Simulation summary

Si(100)-(2×1), with one H on each dimer atom, after adding 5.1 HCl per nm², one impact of a neutral 25 eV Ar atom, 0° incidence (along the normal), aimed 0.1 Å from the top Si atom, passing an Cl 1.1 Å above the top at 1.65 Å and an Si at the top at 0.10 Å, slab temperature 0 K, depths from the uppermost host atom, positive into the slab / r2SCAN molecular dynamics (remark: one trajectory, not a mean) / substrate kinetic energy E$_{k}$ at 45.7 fs: 14.02 eV / substrate kinetic energy E$_{k}$ at 69.9 fs: 13.16 eV / substrate kinetic energy E$_{k}$ at 92.1 fs: 8.40 eV / substrate kinetic energy E$_{k}$ at 132.6 fs: 5.16 eV / substrate kinetic energy E$_{k}$ at 580.8 fs: 3.18 eV
hydroxylated monoclinic HfO2(001), with 7.6 bridging OH per nm², after adding 7.6 HF per nm², one impact of a neutral 50 eV Ar atom, incident along the normal, aimed at a point 0.1 Å from the highest Hf atom, on a line that passes 0.70 Å from F at the top and 1.99 Å from H at the top, slab at 0 K, depths below the host's highest atom, negative above it / r2SCAN molecular dynamics (remark: the total energy wasn't well conserved; one trajectory, not a mean) / substrate kinetic energy E$_{k}$ at 26.4 fs: 20.17 eV / substrate kinetic energy E$_{k}$ at 41.7 fs: 25.63 eV / substrate kinetic energy E$_{k}$ at 66.4 fs: 20.81 eV / substrate kinetic energy E$_{k}$ at 91 fs: 19.83 eV / substrate kinetic energy E$_{k}$ at 112.7 fs: 19.72 eV / substrate kinetic energy E$_{k}$ at 134.3 fs: 18.52 eV
monolayer MoS$_{2}$, one impact of a neutral 25 eV Ne atom, incidence 0° from the normal, target 0.1 Å from the outermost Mo, straight path 1.77 Å and 1.80 Å from two S atoms at the top, T$_{slab}$ = 0 K, depth counted down from the host's highest atom, negative above / r2SCAN molecular dynamics (remark: one trajectory, not a mean) / substrate kinetic energy E$_{k}$ at 0.8 fs: 0.00 eV / substrate kinetic energy E$_{k}$ at 5 fs: 0.00 eV / substrate kinetic energy E$_{k}$ at 9.3 fs: 0.01 eV / substrate kinetic energy E$_{k}$ at 13.8 fs: 0.19 eV / substrate kinetic energy E$_{k}$ at 19.2 fs: 1.65 eV / substrate kinetic energy E$_{k}$ at 24.5 fs: 6.04 eV
clean (0001)-oriented ruthenium surface, one impact of a neutral 25 eV Kr atom, target at 0 K, bombarded at normal incidence, line of incidence 0.77 Å from Ru in the surface plane and 1.30 Å from Ru 2.0 Å beneath it, depth zero at the highest host atom, negative on the vacuum side / r2SCAN molecular dynamics (remark: one trajectory, not a mean) / substrate kinetic energy E$_{k}$ at 1.3 fs: 0.00 eV / substrate kinetic energy E$_{k}$ at 9.8 fs: 0.00 eV / substrate kinetic energy E$_{k}$ at 18.4 fs: 0.00 eV / substrate kinetic energy E$_{k}$ at 27 fs: 0.01 eV / substrate kinetic energy E$_{k}$ at 36.1 fs: 0.52 eV / substrate kinetic energy E$_{k}$ at 40.6 fs: 3.05 eV